Simulation summary

Formula	Case	Theory	d_min(H_ads-Zr_surf) [Å]	Length of the shortest O-H···N H-bond, measured from the surface H atom to the acceptor [Å]	Largest-magnitude change in Si-N bond length on adsorption (signed) [Å]	Largest-magnitude change in C-N bond length on adsorption (signed) [Å]
SiMe3(NMe2) adsorbed on hydroxylated monoclinic ZrO2(-111), with 2.3 terminal OH, 2.3 bridging OH and 2.3 H2O per nm²	coverage 0.75 per nm², intact	r2SCAN+rVV10	2.67	1.69	0.031	0.015